- amorphous Ta<sub>2</sub>O<sub>5</sub> bearing 4.7 OH groups per square nanometer, surface O atom (bonded to H and 3 Ta; 2.6 Å below the adsorbate-free surface's top heavy atom) beside the adsorbed product of the step O-H* + O-Ta(NtBu)(NEt2)2* → (O)2Ta(NtBu)(NEt2)* + HNEt2 (earlier: Ta(NtBu)(NEt2)3 binds at O-H and loses NEt2 as HNEt2), adsorbed at an areal density of 0.79/nm²: r²SCAN ΔSCF on r²SCAN+rVV10 geometries (remark: its lab check passed, but had no case like this; one small patch, and a learned potential made the glass; the surface is metastable, as it has a lower form; the product may have lower forms) O 1s binding energy (referenced to the vacuum level of the adsorbate-free surface, calibrated to one measured line) 536.63 eV, E<sub>B</sub>(O 1s) − E<sub>B</sub>(substrate O 1s) 1.40 eV, initial-state O 1s chemical shift referenced to the substrate signal 0.55 eV, final-state (screening) contribution to the O 1s binding energy shift from the substrate line 0.85 eV
- amorphous Ga-Zn mixed oxide with a molar Ga-to-Zn ratio of 2:1, O atom (bonded to 2 Ga and 1 Zn; 2.85 Å from the defect) at interstitial H (charge -1; as H on metal; nearest metals Ga at 1.5 Å, Zn at 2.2 Å, Ga at 2.7 Å, Ga at 3.2 Å and Zn at 3.7 Å): HSE06 on r²SCAN geometries (remark: such values missed their lab check; a learned potential made the glass; usually not the lowest form at this charge) oxygen-17 quadrupolar coupling C_Q 4.18 MHz